Calculated properties

1. β-Si₃N₄ (P6₃/m), vanadium replacing Si, charge -1, spin 1, about Cs symmetry, nucleus: Si with 4 N at 1.69 to 1.75 Å, 3.16 Å from the atom with the most spin, mean of 2 alike: HSE06 site spin magnetisation (Voronoi-cell integration) 0.006 electrons, s contribution to the site's PAW-sphere spin magnetisation 0.002 electrons, integrated p spin density inside the atomic PAW sphere 0.003 electrons, d-projected spin magnetization within the atom's PAW sphere 0.001 electrons
2. m-ZrO₂, Nb_Zr–Fᵢ pair, charge -2, spin 1, about C1 symmetry, nucleus: F with 3 Zr at 2.20 to 2.40 Å and 5 O at 2.30 to 2.53 Å, part of the defect, 3.28 Å from the atom with the most spin: PBEsol on HSE06 geometries site spin magnetisation (Voronoi-cell integration) 0.008 electrons
3. monoclinic HfO2 (P21/c), Nb on Hf's site next to Sc on Hf's site, charge +1, spin 1/2, about C1 symmetry, nucleus: Sc with 7 O at 2.12 to 2.28 Å, part of the defect, 2.19 Å from the atom with the most spin: PBEsol on HSE06 geometries site spin magnetisation (Voronoi-cell integration) -0.007 electrons
4. ordered Hf₀.₅Zr₀.₅O₂ (Pc), Al_Hf–Ta_Hf pair, polar orthorhombic phase, Hf and Zr in alternate (001) planes, charge -1, spin 1/2, about C1 symmetry, nucleus: Hf with 7 O at 2.04 to 2.26 Å, 3.78 Å from the atom with the most spin: HSE06 site spin magnetisation (Voronoi-cell integration) 0.005 electrons, d-projected spin magnetization within the atom's PAW sphere 0.004 electrons
5. β-Ga2O3 (C2/m), Sr on Ga's site, charge +1, spin 1, on the Ga site with 6 O at a mean 2.00 Å, about Cs symmetry, nucleus: O with 3 Ga at 1.87 to 2.08 Å, 2.36 Å from the atom with the most spin, mean of 2 alike: r²SCAN on HSE06 geometries (remark: a lower, rearranged state exists) site spin magnetisation (Voronoi-cell integration) 0.346 electrons
6. zinc-blende Si₀.₅Ge₀.₅, Fᵢ–Oᵢ pair, an ordered alloy, charge 0, spin 1/2, about Cs symmetry, nucleus: Ge with 3 Si at 2.38 to 2.40 Å and 1 O at 2.61 Å, with the most spin: PBEsol on HSE06 geometries (remark: this charge is never the stable one; sensitive to the k-mesh) site spin magnetisation (Voronoi-cell integration) 0.214 electrons
7. 4H-SiC, Re_Si center, 4H polytype, charge +2, spin 1/2, on the quasi-cubic site of Si, about C1 symmetry, nucleus: Si with 4 C at 1.87 to 1.94 Å, 3.18 Å from the atom with the most spin: r²SCAN on HSE06 geometries site spin magnetisation (Voronoi-cell integration) 0.016 electrons
8. zinc-blende GaP (F-43m), Mg on Ga's site next to Zn on Ga's site, charge -1, spin 1/2, about Cs symmetry, nucleus: P with 4 Ga at 2.35 to 2.37 Å, 3.73 Å from the atom with the most spin, mean of 2 alike: HSE06 (remark: probably depends on the cell's size) site spin magnetisation (Voronoi-cell integration) 0.029 electrons, s contribution to the site's PAW-sphere spin magnetisation 0.001 electrons, integrated p spin density inside the atomic PAW sphere 0.019 electrons